First-principles data

PBEsol on r2SCAN+rVV10 geometries run on unsupported 6-cation-layer (001) slab cleaved from ferroelectric o-ZrO2 (Pca21), polar axis along c, uptake of 1 NH3 per face per 27 Å² cell, face polarity as cut (remark: not checked against measurements; the film left that phase as it relaxed, and what it became depends on the search; rough, as the bare film leaves this phase) finished: adsorption energy per NH3 relative to the bare film (negative if favorable) = -1.136 eV